We ran r²SCAN+rVV10 on a gain peak (mostly the C-O stretch of CO bonded to Ru) in the infrared difference spectrum (after less before, reacting groups only, field normal to the surface, 20 cm-1 line width) of the step Ru(dmbd)(CO)3 → Ru(dmbd)(CO)2* + CO (dmbd = 2,3-dimethylbutadiene) on hydroxylated alpha-Al₂O₃ (0001) carrying 15.3 × 10¹⁴ bridging OH/cm² (1.4 nm² surface cell) (remark: not checked against measurements; the product may have lower forms) and found that its integrated absorption intensity A gained per cell, as for one IR line of equal height is 3.0 km/mol.
We ran r²SCAN+rVV10 on a gain peak (mostly the O-H stretch of weakly hydrogen-bonded OH bonded to Si; the higher in wavenumber of 2 such) in the infrared difference spectrum (after less before, reacting groups only, field normal to the surface, 20 cm-1 line width) of the step In-O-H* + HfCl4 → In-O-HfCl3* + HCl (earlier: InMe3 binds at O-H and loses Me as CH4, then H2O replaces the grafted group's Me with OH, releasing CH4 (twice)) on α-cristobalite SiO2(101) with 4.9 single silanols per nm² (1.6 nm² cell) (remark: not checked against measurements; the product may have lower forms) and found that its integrated absorption intensity A gained per cell, as for one IR line of equal height is 17 km/mol.
When a gain peak (mostly the symmetric C-H stretch of CH3 bonded to Si) in the infrared difference spectrum (after less before, reacting groups only, field normal to the surface, 20 cm-1 line width) of the step Ge-H* + SiMe3(NMe2) → Ge-SiMe3* + HNMe2 on Ge(111), with one H on each top Ge atom (1.2 nm² cell) is calculated with r²SCAN+rVV10 (remark: not checked against measurements; the product may have lower forms), the integrated absorption intensity A gained per cell, as for one IR line of equal height is 9.4 km/mol.
When a gain peak (mostly the O-H stretch of hydrogen-bonded OH bonded to Si; the 3rd highest in wavenumber of 3 such) in the infrared difference spectrum (after less before, reacting groups only, field normal to the surface, 20 cm-1 line width) of the step O-H* + HfCl4 → O-HfCl3* + HCl on OH-functionalized 4H-SiC(0001) with one group per top-layer Si atom (1.0 nm² surface cell) is calculated with r²SCAN+rVV10 (remark: not checked against measurements; an idealized termination; the product may have lower forms), the integrated absorption intensity A gained per cell, as for one IR line of equal height is 220 km/mol.